HSE06 on r2SCAN geometries run on cerium-doped GeO2 in the rutile (P42/mnm) structure (Ce on 4.17% of Ge sites, 1.5×10²¹ Ce atoms per cm³), periodic neutral dopants, r2SCAN lattice of the undoped material, dopant site symmetry mmm, SOC not included (remark: not checked against measurements; another form is close in energy, and other methods may prefer it) finished: mean energy of the Ce f level in the conduction band (above the valence band edge) = 4.72 eV, bottom of the Ce f level in the conduction band (above the valence band edge) = 4.45 eV, top of the Ce f level in the conduction band (above the valence band edge) = 5.04 eV, filling of the Ce f level in the conduction band = 0.0 %, share on Ce of the Ce f level in the conduction band = 94 %
r²SCAN run on anatase TiO2 (I41/amd) with Ce on 6.25% of the Ti sites (1.8×10²¹ cm⁻³), periodic array of neutral dopants, at the undoped r2SCAN lattice, no spin-orbit coupling (remark: not checked against measurements) finished: mean energy of the Ce f level in the conduction band (above the valence band edge) = 3.13 eV, bottom of the Ce f level in the conduction band (above the valence band edge) = 2.75 eV, top of the Ce f level in the conduction band (above the valence band edge) = 3.39 eV, filling of the Ce f level in the conduction band = 0.0 %, share on Ce of the Ce f level in the conduction band = 80 %